Calculated properties

1. ZnAlAsS (R3m), -1.2% biaxial strain in the (0001) plane: LC-ωPBE computed smallest direct gap 6.989 eV